{"compound": "the gas-phase dissociative electron attachment e⁻ + BH(CO) → BH⁻ + CO", "method": "PBE0-D3(BJ)//ωB97X-D3(BJ)", "remark": "not checked against measurements", "thermochemical threshold Eth(0 K) [eV]": 2.22}
{"compound": "gas-phase dissociative electron attachment e⁻ + Te(NMe2)(OH) → Te(NMe2)⁻ + OH", "method": "B2GP-PLYP-D3(BJ)//ωB97X-D3(BJ)", "remark": "not checked against measurements", "thermochemical threshold Eth(0 K) [eV]": 1.13}
{"compound": "non-crystalline Ta2O5 with 4.7 surface OH groups per square nanometer", "system": "reaction O-H* + MoO2Cl2 → O-MoO2Cl* + HCl at a full inhibitor layer of trimethoxy(propyl)silane (bound by Si(nPr)(OMe)3 + H* → SiC5H13O2* + CH4O; 1.6 per nm²), less one molecule per cell,, 10 Pa gas pressure, 1.27 nm² cell", "method": "transition-state theory on ωB97M-V//r²SCAN+rVV10", "remark": "not checked against measurements; an unconfirmed saddle; one patch of a glass that a learned potential made; the slab has a lower form; with estimated vibrations", "activation energy of the reaction from the adsorbed state, from the local Arrhenius slope at 400 °C [eV]": 0.66, "log10[k(400 °C)/s⁻¹] for the adsorbed precursor state reacting": 8.2, "log10 γ (γ = reaction probability per collision) at 400 °C": -1.1}
{"compound": "4H-SiC", "system": "beryllium-on-carbon substitution, 4H structure, beryllium relaxes away from the quasi-cubic carbon site to resemble an interstitial next to a vacancy, net charge +4, ignoring scattering by free carriers, mean over all directions", "method": "HSE06 (partly with r²SCAN force constants) + T-matrix and Boltzmann transport", "remark": "the same calculation in r2SCAN missed its lab check on dopants that give free carriers; the defect's scattering is probably a little low; rough, as it's largely extrapolated to long waves; from a small supercell, whose images affect the defect strongly", "lattice thermal conductivity at 300 K for a defect concentration of 1 × 10²¹ cm⁻³ [W/mK]": 88.5}
{"compound": "rutile TiO2", "system": "(001) film at -1% biaxial strain, space group P42/mnm, the ideal rutile cell's axes a ≤ b", "method": "DFT-PBEsol", "remark": "not checked against measurements", "lattice constant a [angstrom]": 4.547, "b-axis length [angstrom]": 4.547, "cell length c [angstrom]": 2.958, "formula-unit volume [Å³]": 30.58}
{"compound": "dissociation of adsorbed SiH into adsorbed H and adsorbed Si on the Si-terminated Mo3Si(110) surface", "method": "rev-vdW-DF2", "remark": "this method missed its lab check", "activation energy from the adsorbed reactant [eV]": 0.29}
{"compound": "Ga-Zn-O in the amorphous phase (Ga:Zn at. ratio 2:1)", "system": "Ga atom (neighbours O at 1.90, 1.90, 1.90 and 1.99 Å; nearest metal Zn at 2.85 Å; 1.7 Å from the defect) with the most spin in its sphere at an O vacancy (charge +1; the missing O was bonded to 2 Ga and 1 Zn; nearest metals Zn at 1.6 Å, Ga at 1.7 Å, Ga at 3.1 Å, Ga at 3.3 Å and Ga at 3.3 Å)", "method": "HSE06 on r²SCAN geometries", "remark": "a learned potential made the glass; this form is never the stable one in HSE06", "s contribution to the local spin moment in the PAW sphere [electrons]": 0.073, "on-site p spin magnetisation within the PAW radius [electrons]": 0.077, "d contribution to the atomic spin moment inside the PAW sphere [electrons]": 0.017}
{"compound": "SiMe4 adsorbed on Ge(100)-(2×1), with one H on each dimer atom", "system": "non-dissociative adsorption, θ = 0.78 nm⁻²", "method": "ωB97M-V//r²SCAN+rVV10", "remark": "not checked against measurements", "binding energy to the surface (negative if bound) [eV]": -0.37}
{"compound": "In-Zn-O in the amorphous phase (In:Zn at. ratio 1:3)", "system": "O atom (bonded to 1 In and 3 Zn; 3.20 Å from the defect) at interstitial H (charge -1; as a hydroxyl; nearest metals Zn at 2.2 Å, In at 2.4 Å, Zn at 2.5 Å, In at 2.6 Å and Zn at 2.6 Å)", "method": "DFT-r2SCAN", "remark": "such values missed their lab check; a learned potential made the glass; it may ionize in a larger cell; metals trap two of the electrons, and in HSE06 such forms are almost never as stable as charge +1; includes a lasting rearrangement of the glass", "¹⁷O C_Q [MHz]": 1.62, "η (EFG)": 0.42}
{"compound": "Ni5Al3", "space_group": "Cmmm", "system": "0.2 at.% excess Al, with the a axis shorter than b", "method": "RPBE + transition-state theory with r²SCAN vibrations", "remark": "the same calculation in r2SCAN missed its lab check on diffusion in compounds; a lower path may exist", "Ea of the net-transport (non-tracer) diffusivity of Ni along b at 300 °C [eV]": 1.98, "base-10 logarithm of the net-transport diffusion coefficient of nickel along [010], as distinct from its tracer value, in cm²/s at 100 °C": -29.1, "base-10 logarithm of the net-transport diffusion coefficient of nickel along [010], as distinct from its tracer value, in cm²/s at 300 °C": -19.8, "base-10 logarithm of the net-transport diffusion coefficient of nickel along [010], as distinct from its tracer value, in cm²/s at 400 °C": -17.2}
{"compound": "YAgSb2", "space_group": "P4/nmm", "system": "at the r2SCAN equilibrium geometry", "method": "HSE06 + Boltzmann transport with a constant mean free path", "remark": "not checked against measurements", "transverse orbital magnetoresistance Δρ/ρ at Bλ = 100 T nm (averaged over three axes) [%]": 3.8, "transverse orbital magnetoresistance Δρ/ρ at Bλ = 1000 T nm (averaged over three axes) [%]": 100, "three-axis-averaged longitudinal orbital magnetoresistance at Bλ = 100 T·nm [%]": 2.4, "three-axis-averaged longitudinal orbital magnetoresistance at Bλ = 1000 T·nm [%]": 33}
{"compound": "low-density amorphous InGaZnO4 (5.53 g/cm³)", "system": "O atom (neighbours Ga at 1.85 Å (which has 4 O), In at 2.08 Å (5 O), In at 2.09 Å (5 O)), non-defective cell, melt-quench realization 3, spectrum broadened by 1 eV, photon energies calibrated using the experimental ZnO peak", "method": "LAK with a full core hole on r²SCAN geometries", "remark": "such values missed their lab check; a learned potential made the glass", "onset energy of the oxygen K-edge NEXAFS spectrum at the 0.25 Mb level [eV]": 531.77, "centre of gravity of the oxygen K-edge X-ray absorption spectrum over 528–548 eV [eV]": 538.64, "O K-edge XAS peak position (1st of 3 peaks) [eV]": 533.6, "O K-edge absorption peak energy (2nd of 3 peaks) [eV]": 538.8, "O K-edge absorption peak energy (3rd of 3 peaks) [eV]": 544.1}